PBE run on Ge₂Si (space group #12) finished: average volume per atom = 22.6 A^3/atom
SevenNet-0 (machine-learned potential) run on MnNi2Al (space group Fm-3m), -1.5% uniaxial strain along [001] finished: average volume per atom = 12.1 A^3/atom